Within r2SCAN meta-GGA, AgPbSeF (P4/nmm, No. 129) is found to have an enthalpy of formation of -1.18 eV per atom.
NbMoC₂ (P6̄2m, No. 189) was studied in HSE06 hybrid DFT, where its bulk modulus B_0 equals 338 GPa.
Within r2SCAN+rVV10, CoCu(112̄0) surface (R3̄m, No. 166) (5.0-Å-thick slab) is found to have a mean density of states in a window of roughly ±0.2 eV centred on E_F of 0.627 states/eV per atom and a largest atomic spin magnetic moment of 2.094 Bohr magnetons.
Vac_Se⁰ (next to 3 Cd and 1 Mg) in Mg₂Cd₂Se₃Te (Cm, No. 8) (cell size N_atoms = 32) was studied in HSE06 hybrid DFT, where its calculated largest spacing between adjacent energy levels near the Fermi level equals 2.116 eV and its calculated E_LUMO − E_HOMO equals 2.116 eV.
Sc₃Se (Cmcm, No. 63) was studied in DFT (PBEsol), where its enthalpy of formation equals -0.87 eV per atom.
Within HSE06 hybrid DFT, Laᵢ⁰ in La₅Ag₂In (I4/mcm, No. 140) (cell size N_atoms = 32) is found to have a mean density of states in a window of roughly ±0.4 eV centred on E_F of 0.924 states/eV per atom.
LaNiO₆I(112̄0) surface (P312, No. 149) (7.8-Å-thick slab) was studied in SOGGA, where its ionisation energy equals 5.33 eV.
Vac_As⁰ (next to 4 As, 4 Nb and 1 Ti) in TiNbSi₂As₂ (P4mm, No. 99) (cell size N_atoms = 24) was studied in r2SCAN meta-GGA, where its mean density of states in a window of roughly ±0.4 eV centred on E_F equals 0.386 states/eV per atom.